Formula, Space group, Case, Theory, Remark, Result
TiPdAu2 (100) surface, Pmmn, film thickness 9.4 Å, TM, -, electronic density of states near the Fermi level (within about 0.2 eV) 0.764 states/eV per atom
Hf6Zn7, R-3m, "(10-11) surface, 4.4 Å film", vdW-DF2, -, electronic density of states near the Fermi level (within about 0.2 eV) 0.883 states/eV per atom
MgAu2Bi, P4/mmm, "(110) surface, 4.8 Å film", r²SCAN+D4, -, electronic density of states near the Fermi level (within about 0.2 eV) 0.459 states/eV per atom
MoAlSb, I4mm, "(100) surface, 5.2 Å film", HSE06, -, electronic density of states near the Fermi level (within about 0.2 eV) 0.412 states/eV per atom
Ti2MoGe6 (001) surface, C222, film thickness 20.1 Å, rMS-RPBEl, -, electronic density of states near the Fermi level (within about 0.2 eV) 0.569 states/eV per atom
Hf2VC3, I4/mmm, "(110) surface, 4.5 Å film", rev-vdW-DF2, -, electronic density of states near the Fermi level (within about 0.2 eV) 0.376 states/eV per atom
V3Ir, Fm-3m, "(110) surface, 10.5 Å film", PBEsol, -, electronic density of states near the Fermi level (within about 0.2 eV) 0.930 states/eV per atom
Co2NiTe6, P-31m, "atomically thin sheet, 1L", LDA, "doubtful: the k-mesh, or the interpolation on it, may be too coarse", electronic density of states near the Fermi level (within about 0.2 eV) 0.428 states/eV per atom
FeIr8 (100) surface, I4/mmm, film thickness 8.1 Å, PBEsol, -, electronic density of states near the Fermi level (within about 0.2 eV) 1.184 states/eV per atom; spin polarization near EF -1.29 %; highest spin magnetic moment among all atomic sites 2.279 Bohr magnetons
WRh3Al2 (101) surface, P4/mmm, film thickness 11.0 Å, PBEsol, -, electronic density of states near the Fermi level (within about 0.2 eV) 0.484 states/eV per atom
VSn (101) surface, I4/mmm, film thickness 12.4 Å, r2SCAN, -, electronic density of states near the Fermi level (within about 0.2 eV) 0.724 states/eV per atom
Ni2AgSn, Ama2, -, LDA, -, electronic density of states near the Fermi level (within about 0.2 eV) 0.666 states/eV per atom
Cu3InSe4 (100) surface, I-42m, film thickness 11.2 Å, HISS, -, electronic density of states near the Fermi level (within about 0.2 eV) 0.374 states/eV per atom
YCo2P2, P4/nmm, "(100) surface, 5.8 Å film", r2SCAN, -, electronic density of states near the Fermi level (within about 0.2 eV) 0.559 states/eV per atom; spin polarization near EF -22.84 %; highest spin magnetic moment among all atomic sites 1.408 Bohr magnetons
SnGeTe3, Ima2, -, MS-PBEl, -, electronic density of states near the Fermi level (within about 0.2 eV) 0.386 states/eV per atom
Fe2Co5Si, Pbam, "(100) surface, 4.8 Å film", PBEsol, -, electronic density of states near the Fermi level (within about 0.2 eV) 1.081 states/eV per atom; spin polarization near EF -43.74 %; highest spin magnetic moment among all atomic sites 2.921 Bohr magnetons
Ag5Cu3 (100) surface, C2/m, film thickness 13.5 Å, PBEsol, -, electronic density of states near the Fermi level (within about 0.2 eV) 0.323 states/eV per atom
CuSn4, P4/nbm, "(101) surface, 8.6 Å film", PBEsol, doubtful, electronic density of states near the Fermi level (within about 0.2 eV) 0.394 states/eV per atom
PtPd3P (100) surface, C2/m, film thickness 10.9 Å, r2SCAN, -, electronic density of states near the Fermi level (within about 0.2 eV) 0.503 states/eV per atom
MgLa4Cu, P4/mmm, -, EV93, -, electronic density of states near the Fermi level (within about 0.2 eV) 1.428 states/eV per atom
Pt3CuAl6, P3m1, -, optB88-vdW, -, electronic density of states near the Fermi level (within about 0.2 eV) 0.192 states/eV per atom
BaIrGeO6 (11-20) surface, P312, film thickness 7.7 Å, PBEsol, not the ground state, electronic density of states near the Fermi level (within about 0.2 eV) 0.286 states/eV per atom; spin polarization near EF 26.44 %; highest spin magnetic moment among all atomic sites 1.038 Bohr magnetons
TaAu5 (110) surface, C2/m, film thickness 5.6 Å, PBEsol, doubtful: this method may have relaxed the cell to another structure than the given one, electronic density of states near the Fermi level (within about 0.2 eV) 0.580 states/eV per atom
Sc6As2S (010) surface, C2/m, film thickness 7.4 Å, HSE06, -, electronic density of states near the Fermi level (within about 0.2 eV) 0.729 states/eV per atom